Calculated properties

| Compound | Symmetry | Functional | Remark | Energy of mixing ΔE_mix (reference states: SrFeO₃ and LaFeO₃, both in space group Pm3̄m) [meV atom⁻¹] |
|---|---|---|---|---|
| SrLaFe2O6 | Fm-3m | MS-PBEl | doubtful: the cell and its end members may not have kept one structure | -40.22 |